Ag2PF6 (space group C2/c)
functional: r²SCAN
⟨q_Bader⟩(Ag): 0.43 e
⟨q_Bader⟩(P): 4.00 e
⟨q_Bader⟩(F): -0.81 e

Ga₄NbO₈ (space group C2/m)
functional: r²SCAN
⟨q_Bader⟩(Ga): 1.99 e
⟨q_Bader⟩(Nb): 2.52 e
⟨q_Bader⟩(O): -1.31 e

strontium yttrium niobate (space group Fm3̄m)
functional: r²SCAN
⟨q_Bader⟩(Sr): 1.66 e
⟨q_Bader⟩(Y): 2.20 e
⟨q_Bader⟩(Nb): 2.89 e
⟨q_Bader⟩(O): -1.40 e

Ce₄ON₃ (space group Cmmm)
functional: r²SCAN
⟨q_Bader⟩(Ce): 1.70 e
⟨q_Bader⟩(O): -1.43 e
⟨q_Bader⟩(N): -1.79 e

GaSn₄ (space group C2/m)
functional: r²SCAN
⟨q_Bader⟩(Ga): -0.01 e
⟨q_Bader⟩(Sn): 0.00 e

ZnNi₅Se₈ (space group F4̄3m)
functional: r²SCAN
⟨q_Bader⟩(Zn): 0.76 e
⟨q_Bader⟩(Ni): 0.56 e
⟨q_Bader⟩(Se): -0.45 e

Sc4Mg5Hf (space group P4/mmm)
functional: r²SCAN
⟨q_Bader⟩(Sc): 0.94 e
⟨q_Bader⟩(Mg): -0.22 e
⟨q_Bader⟩(Hf): -2.68 e

TiCuSiAs (space group P4/nmm)
functional: r²SCAN
⟨q_Bader⟩(Ti): 1.40 e
⟨q_Bader⟩(Cu): 0.11 e
⟨q_Bader⟩(Si): -0.53 e
⟨q_Bader⟩(As): -0.98 e

K₃InNp₂O₉ (space group P3̄m1)
functional: r2SCAN+U
⟨q_Bader⟩(K): 0.85 e
⟨q_Bader⟩(In): 2.02 e
⟨q_Bader⟩(Np): 2.83 e
⟨q_Bader⟩(O): -1.14 e

C₁₂H₈O₂N₄ (space group C2/m)
functional: r2SCAN+rVV10
⟨q_Bader⟩(C): 0.38 e
⟨q_Bader⟩(H): 0.14 e
⟨q_Bader⟩(O): -1.16 e
⟨q_Bader⟩(N): -0.84 e

Hf6CrIn2 (space group P-62m)
functional: r²SCAN
⟨q_Bader⟩(Hf): 0.79 e
⟨q_Bader⟩(Cr): -1.73 e
⟨q_Bader⟩(In): -1.49 e

HfPd₆Ga (space group P4/mmm)
functional: r²SCAN
⟨q_Bader⟩(Hf): 1.87 e
⟨q_Bader⟩(Pd): -0.42 e
⟨q_Bader⟩(Ga): 0.65 e

orthorhombic CaZrO3 (space group Pnma)
functional: r²SCAN
⟨q_Bader⟩(Ca): 1.60 e
⟨q_Bader⟩(Zr): 2.65 e
⟨q_Bader⟩(O): -1.42 e

La₉In₄C (space group I4/m)
functional: r²SCAN
⟨q_Bader⟩(La): 1.06 e
⟨q_Bader⟩(In): -1.87 e
⟨q_Bader⟩(C): -2.00 e

PtH₁₄C₁₀O₄ (space group P1̄)
functional: r2SCAN+rVV10
⟨q_Bader⟩(Pt): 0.98 e
⟨q_Bader⟩(H): 0.05 e
⟨q_Bader⟩(C): 0.28 e
⟨q_Bader⟩(O): -1.13 e

LaHfIr (space group P4/nmm)
functional: r²SCAN
⟨q_Bader⟩(La): 1.18 e
⟨q_Bader⟩(Hf): 1.45 e
⟨q_Bader⟩(Ir): -2.63 e